Simulation summary

- splitting of chemisorbed SiHCl into adsorbed SiH and a chlorine adatom on Si-terminated TaSi₂(10-12): rev-vdW-DF2 transition-state Si–Cl bond length for the bond being broken 2.71 Å, magnitude of the imaginary vibrational wavenumber at the saddle point, slab kept rigid 118 cm-1, q_ads(TS), net Bader charge -0.52 e, zero-point vibrational energy correction to the forward reaction barrier -0.01 eV
- splitting of chemisorbed SiCl₃CH₂CHCH₂ into adsorbed SiCl₂CH₂CHCH₂ and a chlorine adatom on Si-terminated CoSi₂(111): rev-vdW-DF2 transition-state Si–Cl bond length for the bond being broken 2.34 Å, magnitude of the imaginary vibrational wavenumber at the saddle point, slab kept rigid 121 cm-1, q_ads(TS), net Bader charge -1.41 e, zero-point vibrational energy correction to the forward reaction barrier -0.02 eV
- Cl scission step SiCl₃OC(CH₃)(CHC(CH₃)(O))* → SiCl₂OC(CH₃)(CHC(CH₃)(O))* + Cl* on the Ni/Si termination of NiSi(111): rev-vdW-DF2 (remark: the saddle is mainly another motion than the bond's breaking) transition-state Si–Cl bond length for the bond being broken 2.10 Å, magnitude of the imaginary vibrational wavenumber at the saddle point, slab kept rigid 102 cm-1, q_ads(TS), net Bader charge -1.70 e, zero-point vibrational energy correction to the forward reaction barrier -0.03 eV
- the reaction SiCl2(CH3)2* → SiCl(CH3)2* + Cl* on Ir(111): rev-vdW-DF2 transition-state Si–Cl bond length for the bond being broken 2.18 Å, magnitude of the imaginary vibrational wavenumber at the saddle point, slab kept rigid 109 cm-1, q_ads(TS), net Bader charge 0.08 e, zero-point vibrational energy correction to the forward reaction barrier 0.00 eV
- elementary step SiCl₃N(C(CH₃)(NCH(CH₃)₂))(CH(CH₃)₂)* → SiCl₂N(C(CH₃)(NCH(CH₃)₂))(CH(CH₃)₂)* + Cl* over NiSi₂(111) with Si termination: rev-vdW-DF2 (remark: the saddle is mainly another motion than the bond's breaking) transition-state Si–Cl bond length for the bond being broken 2.10 Å, magnitude of the imaginary vibrational wavenumber at the saddle point, slab kept rigid 97 cm-1, q_ads(TS), net Bader charge -0.38 e, zero-point vibrational energy correction to the forward reaction barrier -0.02 eV
- splitting of chemisorbed SiH₂Cl into adsorbed SiH₂ and a chlorine adatom on Si-terminated Mo₅Si₃(110): rev-vdW-DF2 transition-state Si–Cl bond length for the bond being broken 2.54 Å, magnitude of the imaginary vibrational wavenumber at the saddle point, slab kept rigid 49 cm-1, q_ads(TS), net Bader charge -0.47 e, zero-point vibrational energy correction to the forward reaction barrier -0.03 eV
- decomposition SiClCH₃* → SiCH₃* + Cl* over Si-terminated PtSi(011), indexed with b < a < c: rev-vdW-DF2 transition-state Si–Cl bond length for the bond being broken 2.69 Å, magnitude of the imaginary vibrational wavenumber at the saddle point, slab kept rigid 142 cm-1, q_ads(TS), net Bader charge 0.05 e, zero-point vibrational energy correction to the forward reaction barrier -0.02 eV
- decomposition SiH₂Cl* → SiH₂* + Cl* over Si-terminated IrSi(011), indexed with b < a < c: rev-vdW-DF2 transition-state Si–Cl bond length for the bond being broken 2.42 Å, magnitude of the imaginary vibrational wavenumber at the saddle point, slab kept rigid 56 cm-1, q_ads(TS), net Bader charge 0.19 e, zero-point vibrational energy correction to the forward reaction barrier -0.01 eV
- elementary step SiCl(CH₃)₃* + * → Si(CH₃)₃* + Cl* on Cu(111): rev-vdW-DF2 transition-state Si–Cl bond length for the bond being broken 2.50 Å, magnitude of the imaginary vibrational wavenumber at the saddle point, slab kept rigid 162 cm-1, q_ads(TS), net Bader charge -0.11 e, zero-point vibrational energy correction to the forward reaction barrier -0.02 eV
- splitting of adsorbed SiCl₂CH₃ into adsorbed SiClCH₃ and one chlorine adatom on the silicon-terminated (10-11) plane of hexagonal MoSi₂: rev-vdW-DF2 transition-state Si–Cl bond length for the bond being broken 2.35 Å, magnitude of the imaginary vibrational wavenumber at the saddle point, slab kept rigid 22 cm-1, q_ads(TS), net Bader charge -0.39 e, zero-point vibrational energy correction to the forward reaction barrier -0.03 eV
- SiBrCl₃(a) → SiBrCl₂(a) + Cl(a) on the Si-terminated (112) face of the tetragonal polymorph of WSi₂: rev-vdW-DF2 (remark: a lower path, on which other bonds change too, may exist) transition-state Si–Cl bond length for the bond being broken 2.59 Å, magnitude of the imaginary vibrational wavenumber at the saddle point, slab kept rigid 121 cm-1, q_ads(TS), net Bader charge -0.64 e, zero-point vibrational energy correction to the forward reaction barrier -0.05 eV
- the reaction SiH2Cl2* → SiH2Cl* + Cl* on Co/Si-terminated CoSi(100) precovered with 8.5 Cl per nm², 1.17 nm² cell: rev-vdW-DF2 (remark: the layer rearranges into a higher form than its reference, and a lower one may exist) transition-state Si–Cl bond length for the bond being broken 3.37 Å, magnitude of the imaginary vibrational wavenumber at the saddle point, slab kept rigid 32 cm-1, q_ads(TS), net Bader charge -0.25 e, zero-point vibrational energy correction to the forward reaction barrier -0.01 eV